Formula, Symmetry, Case, Method, Mean strain normal to the load axis [%]
Ti8C5, R-3m, -1.5% uniaxial strain along [0001], GGA-PBE, 0.283